According to PBEsol, Hf2Ti2AlN3 (P-3m1) (at 8 GPa) has a N(E) within ~0.4 eV of EF of 0.274 states/eV per atom.
At the PBE level, ZrGe2SiO8 (C2) (remark: doubtful) shows a harmonic mean of the directional hole effective masses of 4.493 mₑ.
According to PBEsol, ScBN2 (P4/mmm) (remark: without LO-TO splitting) has an ω_max(Γ) of 719 cm^-1.
According to PBEsol, GeHfO4 (F-43m) has a crystallographic density Dx of 3.392 g/cm3, a lattice parameter a of 8.514 Å and a mean Hf-site bond distance (CN = 4) of 1.933 Å.
At the GFN1-xTB (tight binding) level, Ga5BAs6 (P3m1) (-1.5% biaxial strain in the (10-10) plane) shows a volume of 21.8 A^3/atom.
According to PBEsol, a two-dimensional crystal of GeSb2Te4 (remark: doubtful) has a valence band maximum below the vacuum level of 4.56 eV.
According to HSE06@PBE, HgCd3S4 (Pm) (at 4.5 GPa) has a calculated Eg of 1.77 eV.
According to r²SCAN+D4, Li4AgBr5 (I4/mmm) (at 0.5 GPa) has a calculated lowest direct bandgap of 4.051 eV.
At the PBE level, RbLiAu2 (P4/mmm) (at 8 GPa) shows a N(E) within ~0.2 eV of EF of 0.236 states/eV per atom.
At the PBE level, CsCdF2I (Pmmm) shows an E_form of -1.90 eV/atom.
At the r2SCAN level, KSrZrNbO6 (P4/nmm) shows a volume of 13.6 A^3/atom.
At the PET-OMAD-S (machine-learned potential) level, CoNiAl2 (P4/mmm) (remark: without LO-TO splitting) shows an ω_max(Γ) of 373 cm^-1.
According to r2SCAN, Ir5NiGe3Si3 (Imm2) has a N(E) within ~0.4 eV of EF of 0.346 states/eV per atom.
According to revPBE, VAl2 (P6/mmm) has a N(E) within ~0.2 eV of EF of 0.978 states/eV per atom and a Fermi-surface average of vF of 2.285 10⁵ m/s.
At the r²SCAN+rVV10 level, RuO4 (C2/c) (at 6 GPa) shows a harmonic mean of the directional hole effective masses of 1.525 mₑ.
At the PBEsol level, Mn2P (P-62m) shows a N(E) within ~0.2 eV of EF of 0.888 states/eV per atom, a near-EF spin polarization of 40.55 % and a largest atomic spin magnetic moment of 2.542 μB. In experiments on it, the ordered moment is 0.02 μB (hexagonal, for Mn, 4.2 K, Mn I site).
At the PBE+U level, LiPdCrF6 (P-31c) shows a magnetization M of 0.11 μB/atom.
According to SevenNet-l3i5 (machine-learned potential), HfSi2C3 (P3m1) (remark: without LO-TO splitting) has an ω_max(Γ) of 915 cm^-1.
At the LDA level, Zn2SeTe (R3m) (+3% uniaxial strain along [0001], other dimensions held) shows an elastic strain energy of 7.518 meV atom⁻¹ and a uniaxial stress σ (positive in tension) of 3.218 GPa.
According to PBE, KPdIn (F-43m) has a N(E) within ~0.2 eV of EF of 0.533 states/eV per atom.
According to PBEsol, a sheet of In6Se5S (+1% uniaxial strain along a shortest lattice vector) has an elastic strain energy of 0.537 meV atom⁻¹ and a uniaxial membrane stress (negative in compression) of 0.500 N/m.
According to r2SCAN, Mg2STe (P4/mmm) (at 2 GPa) has a lattice parameter a of 3.942 Å, a unit-cell edge length c of 5.531 Å, a crystallographic density Dx of 4.024 g/cm3, a ⟨dNN⟩ of 2.765 Å, a shortest Te–X distance (X in the first shell) of 2.765 Å and a distance from Te to its farthest first-shell neighbor of 2.787 Å.
According to PET-OMat-S (machine-learned potential), ZrTi2NiSi4 (Pm) has a shear modulus (VRH average) of 60.11 GPa and a modulus of elasticity (Hill average) of 157.7 GPa.
At the RPBE level, TaC (P6_3/mmc) shows a bulk modulus B0 of 251 GPa. Experiment gives TaC (Fm-3m) a bulk modulus of 330 GPa (298 K, isothermal).